Simulation summary

| Crystal | System | Method | Remark | Reaction energy (each species adsorbed separately) [eV] |
|---|---|---|---|---|
| dissociation of adsorbed HCOOH into adsorbed COOH and H on F-precovered Ir(211) (12.8 F atoms per nm²) | 1.09 nm² cell | rev-vdW-DF2 | not checked against measurements | -0.03 |